DFT results

At the r2SCAN+rVV10 on r2SCAN geometries level, Ag interstitial in a-Zn2SiO4 (q = +1, mean over supercells) (remark: not checked against measurements; a learned potential made the glass) shows a barrier for 10 Å migration out of its deepest site of 1.73 eV.
At the DD-PBE0 on r2SCAN geometries level, Pt interstitial in a-Al2O3 (q = 0, mean over supercells) (remark: not checked against measurements; a learned potential made the glass) shows a barrier for 10 Å migration out of its deepest site of 3.19 eV.
According to DD-PBE0 on r2SCAN geometries, one extra Sr atom in carbon-doped silicon oxide (SiCOH) with a 1:3 methyl-to-Si ratio (q = +2, mean over supercells) (remark: not checked against measurements; the glass is a bond-switching model) has a barrier for 10 Å migration out of its deepest site of 1.21 eV.
According to DD-PBE0 on r2SCAN geometries, interstitial Ni in organosilicate glass (SiCOH) with a CH3/Si ratio of 2/3 (q = +1, mean over supercells) (remark: not checked against measurements; the glass is a bond-switching model) has a barrier for 10 Å migration out of its deepest site of 0.85 eV.
According to PBEsol on r2SCAN geometries, Ge interstitial in a-InGaZnO4 (q = +4, mean over supercells) (remark: not checked against measurements; a learned potential made the glass; a lower path may be missing; charge or spin leaves the guest in some cells) has a barrier for 10 Å migration out of its deepest site of 3.79 eV.
According to HSE06 on r2SCAN geometries, Ga interstitial in a-Ta3N5 (q = +3, mean over supercells) (remark: not checked against measurements; a learned potential made the glass; a lower path may be missing) has a barrier for 10 Å migration out of its deepest site of 3.29 eV.
According to r2SCAN+rVV10 on r2SCAN geometries, an extra Zn atom in amorphous GeO2 (charge +2, mean over cells) (remark: not checked against measurements; a learned potential made the glass) has a barrier for 10 Å migration out of its deepest site of 1.38 eV.
At the PBEsol on r2SCAN geometries level, Ru interstitial in a-Y2O3 (q = +2, mean over supercells) (remark: not checked against measurements; a learned potential made the glass; may be too low, as a lower state was found; a lower path may be missing) shows a barrier for 10 Å migration out of its deepest site of 3.28 eV.
According to DD-PBE0 on r2SCAN geometries, Rh interstitial in a-Nb2O5 (q = +3, mean over supercells) (remark: not checked against measurements; a learned potential made the glass) has a barrier for 10 Å migration out of its deepest site of 2.73 eV.
According to r2SCAN+rVV10 on r2SCAN geometries, Sn interstitial in a-Ta2O5 (q = +2, mean over supercells) (remark: not checked against measurements; a learned potential made the glass) has a barrier for 10 Å migration out of its deepest site of 2.79 eV.
According to PBEsol on r2SCAN geometries, Rh interstitial in a-Na2Si2O5 (q = +1, mean over supercells) (remark: not checked against measurements; a learned potential made the glass) has a barrier for 10 Å migration out of its deepest site of 2.43 eV.
At the PBEsol on r2SCAN geometries level, Ti interstitial in a-LaAlO3 (q = +4, mean over supercells) (remark: not checked against measurements; a learned potential made the glass; a lower path may be missing) shows a barrier for 10 Å migration out of its deepest site of 3.75 eV.